{"formula": "Ir2Pt", "sg": "P-3m1, trigonal", "xc": "time-dependent r2SCAN", "main peak position of the TDDFT energy-loss function [eV]": 34.1}
{"formula": "Cs2SiH6", "sg": "Fm-3m", "xc": "time-dependent LDA", "main peak position of the TDDFT energy-loss function [eV]": 21.8}
{"formula": "NbIrB", "sg": "Pnma, orthorhombic", "xc": "time-dependent LDA", "main peak position of the TDDFT energy-loss function [eV]": 25.4}
{"formula": "Re3BeAlSi4", "sg": "Imm2, orthorhombic", "xc": "time-dependent LDA", "main peak position of the TDDFT energy-loss function [eV]": 22.3}
{"formula": "InS", "sg": "Pnnm, orthorhombic", "xc": "time-dependent LDA", "main peak position of the TDDFT energy-loss function [eV]": 14.7}
{"formula": "V2CP MAX phase", "xc": "time-dependent LDA", "main peak position of the TDDFT energy-loss function [eV]": 23.3}
{"formula": "LiMgCl3", "sg": "R3, rhombohedral", "xc": "time-dependent LDA", "main peak position of the TDDFT energy-loss function [eV]": 19.9}
{"formula": "Al3BS6", "sg": "P1, triclinic", "xc": "time-dependent LDA", "main peak position of the TDDFT energy-loss function [eV]": 19.4}
{"formula": "Cs2LiSbCl6", "sg": "Fm-3m", "xc": "time-dependent LDA", "main peak position of the TDDFT energy-loss function [eV]": 20.8}
{"formula": "Si2B3P3", "sg": "R3m, rhombohedral", "xc": "time-dependent LDA", "main peak position of the TDDFT energy-loss function [eV]": 20.6}
{"formula": "Mo2B7", "sg": "P-3m1, trigonal", "xc": "time-dependent r2SCAN", "main peak position of the TDDFT energy-loss function [eV]": 25.7}
{"formula": "Li2MgSiS4", "sg": "Pmn21, orthorhombic", "xc": "time-dependent r2SCAN", "main peak position of the TDDFT energy-loss function [eV]": 18.0}
{"formula": "LiAlCl4", "sg": "I-4, tetragonal", "xc": "time-dependent LDA", "main peak position of the TDDFT energy-loss function [eV]": 19.3}
{"formula": "pyrite FeS2", "sg": "Pa-3", "xc": "time-dependent LDA", "main peak position of the TDDFT energy-loss function [eV]": 25.2}
{"formula": "Cs2RbAlCl6", "sg": "Fm-3m, cubic", "xc": "time-dependent LDA", "main peak position of the TDDFT energy-loss function [eV]": 22.0}
{"formula": "orthorhombic OsB2", "sg": "Pmmn", "xc": "time-dependent LDA", "main peak position of the TDDFT energy-loss function [eV]": 28.4}
{"formula": "Re3B4C", "sg": "P-6m2, hexagonal", "xc": "time-dependent LDA", "main peak position of the TDDFT energy-loss function [eV]": 28.4}
{"formula": "Na2ThCl6", "sg": "P-31m", "xc": "time-dependent LDA", "main peak position of the TDDFT energy-loss function [eV]": 21.8}
{"formula": "PtBe", "sg": "Pm-3m, cubic", "xc": "time-dependent r2SCAN", "main peak position of the TDDFT energy-loss function [eV]": 25.2}
{"formula": "Os2TiAl", "sg": "Fm-3m, cubic", "xc": "time-dependent r2SCAN", "main peak position of the TDDFT energy-loss function [eV]": 25.2}
{"formula": "Eu2H3Cl", "sg": "P-3m1, trigonal", "xc": "time-dependent LDA", "main peak position of the TDDFT energy-loss function [eV]": 15.2}